monoclinic V4Hf [C2/m]
functional: GGA-PBEsol
lowest zone-centre optic mode frequency (negative when imaginary): -45.26 cm^-1